Computed values

[PBEsol on HSE06 geometries] 3C-SiC (F-43m, No. 216), substitutional Cr on the Si site, 3C polytype, charge +1, spin 1/2, about D2d symmetry, nucleus: Si with 4 C at 1.88 to 1.90 Å, 3.1 Å from the atom with the most spin, mean of 8 alike: spin-up minus spin-down electron count in the atom's Voronoi cell = 0.010 electrons
[r2SCAN on HSE06 geometries] zinc-blende InP (F-43m), P on In's site next to Si on In's site, charge +2, spin 1/2, about Cs symmetry, nucleus: Si with 4 P at 2.28 to 2.30 Å, part of the defect, 2.28 Å from the atom with the most spin: spin-up minus spin-down electron count in the atom's Voronoi cell = 0.043 electrons
[r2SCAN on HSE06 geometries] rutile SnO2 (P4_2/mnm, No. 136), complex of substitutional Al on the Sn site and substitutional F on the O site, charge +1, spin 1/2, about Cs symmetry, nucleus: F with 2 Sn at 2.18 to 2.19 Å and 1 Al at 2.21 Å, part of the defect, 2.98 Å from the atom with the most spin: spin-up minus spin-down electron count in the atom's Voronoi cell = -0.001 electrons
[PBEsol on HSE06 geometries] baddeleyite-type HfO2, complex of substitutional W on the Hf site and a vacant O site, charge +1, spin 1/2, on the O site with 4 Hf at a mean 2.20 Å, about C1 symmetry, nucleus: W with 6 O at 1.94 to 2.21 Å, part of the defect and with the most spin: spin-up minus spin-down electron count in the atom's Voronoi cell = 0.721 electrons